Simulation summary

| Crystal | Symmetry | Method | Result |
|---|---|---|---|
| KBr2F11 | I4/mcm | r2SCAN | r2SCAN band gap before spin-orbit correction 3.54 eV |
| Ca2Mn12P7 | P-6 | r2SCAN | plasma frequency ω_p 1.11 eV; rms band velocity at the Fermi level 1.19 ×10⁵ m/s; bulk resistivity × electron mean free path 53.3 ×10⁻¹⁶ Ω m²; minimum unscreened plasma frequency 1.04 eV; maximum plasma energy ħω_p 1.23 eV; ρ × λ (best axis) 46.3 ×10⁻¹⁶ Ω m² |